Crystal	Symmetry	System	Functional	Remark	Result
perovskite strontium hafnium sulfide	Pnma	-	HISS+SOC	-	calculated bandgap energy 2.67 eV
anti-CdI2-type Ti2O	P-3m1	H substituting for O, 1 in 9	PBEsol	-	density of states within about 0.4 eV of the Fermi energy 0.521 states/eV per atom
Ti6Bi2N	P-3m1	(0001) surface, 14.4 Å film	r2SCAN+rVV10+SOC	-	specific surface energy 1.74 J m-2
In3S4	I41/amd	Au replacing In (4-fold site), on 1 of 12 sublattice sites	PET-OMat-S (machine-learned potential)	-	substitutional energy -0.05 eV
NiCu3	I4/mmm	Co replacing Ni, on 1 of 8 sublattice sites	PBEsol	doubtful	net spin magnetisation per cell 1.163 μB
P2WO8	-	2D sheet	r2SCAN+rVV10	-	calculated widest DOS gap near the Fermi level EF 1.985 eV; calculated electronic gap between occupied and empty levels 1.985 eV
CaYS2	P63/mmc	Zr replacing Ca, on 1 of 8 sublattice sites	PBEsol	doubtful: the average over energy may be far from the value at the Fermi level itself, and can even change the other way	density of states within about 0.4 eV of the Fermi energy 0.352 states/eV per atom
HfGe3O8	P2/m	neutral O vacancy (site 1 of 4), 48-site supercell, all Δμ = 0 relative to the elemental phases	r2SCAN+D3(BJ)-ATM	-	formation enthalpy 5.25 eV